Simulation summary

NaNbSe3 [R-3, no. 148]; PBEsol; lowest optical phonon at the zone centre (negative if imaginary) 44.56 cm⁻¹
HfS6Sn2 [R-3, no. 148]; r2SCAN+rVV10 (remark: doubtful: it includes the strain energy of another functional's geometry); formation energy -0.96 eV per atom
Cl2LiTl [Cmcm, no. 63], (010) in-plane biaxial strain of +1.5%; sX-LDA; calculated smallest direct gap 4.233 eV
Na2RhO2F [P-3m1]; PBEsol+DMFT; largest lasting moment of a d shell in the paramagnet 0.020 μB; largest instantaneous moment of a d shell 0.997 μB
GaLaYZn [Imm2, no. 44]; MACE-MPA-0 (machine-learned potential); volume 24.9 Å³ per atom
AlSe3Y [P3m1, no. 156]; mBEEF; calculated smallest direct gap 1.652 eV
Cu2MoNi [P4/mmm, no. 123], in the unit cell of MoRu2Ni; r²SCAN; net magnetic moment 0.81 μB per atom
AgInMn2Te4 [I-42m, no. 121], (001) plane strained biaxially by +1.5%, remaining dimensions unchanged; HSE06; calculated band gap 1.97 eV
CaSc2Au3 [P4/mmm], on the lattice of CaY2Au3; PBEsol (remark: doubtful: a control may not isolate what it is meant to, or may not be quite as described); Drude plasma energy (mean over directions) 4.353 eV; Drude plasma energy (along c) 2.880 eV; resistivity times mean free path, ρλ (mean over directions) 13.53 10⁻¹⁶ Ω m²; resistivity times mean free path, ρλ (along c) 22.82 10⁻¹⁶ Ω m²
LiBeZrAu [F-43m]; PBEsol on HSE06 bands + SOC; electron mobility at 300 K (mean over directions) 74.85 cm²/(V s); hole mobility at 300 K (mean over directions) 31.73 cm²/(V s)
HfPtSe6Zr [P3m1, no. 156], (0001) in-plane biaxial strain of +1%; r2SCAN+rVV10; lowest optical phonon at the zone centre (negative if imaginary) 19.98 cm⁻¹
Au9InSb2 [P-3m1]; HSE06; volume 19.1 Å³ per atom
AgSi [Immm]; HSEsol; volume 17.3 Å³ per atom
Al2HfSi [I4/mmm, no. 139]; PBEsol; formation energy -0.44 eV per atom
MgHgS2 [P-4m2]; r²SCAN; lattice constant a 4.122 Å; lattice constant c 5.709 Å; density 4.947 g/cm³; mean distance to the nearest neighbour 2.479 Å; shortest distance from S to its first shell of neighbours 2.449 Å; longest distance from S to its first shell of neighbours 2.568 Å
In4Sn [C2/m, no. 12], (001) in-plane biaxial strain of +0.75%; HSE06; density of states within about 0.2 eV of the Fermi level 0.421 states/eV per atom; energy relative to the unstrained cell 0.851 meV/atom; mean in-plane stress, positive in tension 0.654 GPa